Calculated properties

clean Si(001)-2×1, band of the rock of SiH2 bonded to two Ge (one mode per cell) at the reacting site after the step SiH2(g) → SiH2* (at the two atoms of one dimer (bare Ge and bare Ge)), 2.4 nm² cell; PBEsol (remark: the product may have lower forms); vibrational frequency in the harmonic approximation 361 cm⁻¹
a-SiO2 surface at a coverage of 4.1 OH/nm², band of the antisymmetric Si-O stretch of O bonded to two Si (mixed with the antisymmetric N-C stretch of CH3 bonded to N; rock of CH3 bonded to N; one mode per cell) at the reacting site after the step O-H* + SiMe2(NMe2)2 → O-SiMe(NMe2)2* + CH4, 1.5 nm² cell; r2SCAN+rVV10 (remark: such values missed their lab check in r2SCAN+rVV10; one small patch, and a learned potential made the glass; the product may have lower forms); vibrational frequency in the harmonic approximation 1143 cm⁻¹